Computed values

In2Al2BAs5 (space group Cm) by HSE06 -> average volume per atom 22.7 Å3/atom